Within rev-vdW-DF2, the band of the rock of SiH2 bonded to C and Cl (mixed with the antisymmetric Si-C stretch of C bonded to four Si; skeletal bend at Si bonded to C, Cl and two Si; one mode per cell) at the reacting site after the step SiH2Cl2(g) → SiH2Cl* + Cl* (at the two atoms of one dimer (bare Si and bare C)) on otherwise H-covered Si(001)-2×1 (2.4 nm² cell) (remark: the product may have lower forms) is found to have a harmonic frequency of 617 1/cm.
Within HSE06 at r2SCAN's lattice, the complex formed by B at the Si position and Ga at the Si position (BSi–GaSi) in quartz (SiO<sub>2</sub>) (P3<sub>2</sub>21, #154) (charge -1, C1 symmetry, local vibrational mode: the only one, in a phonon gap) (remark: its lab check passed, but had no case like this; may lie within the host's longitudinal optical band) is found to have a harmonic vibrational frequency of 934 1/cm.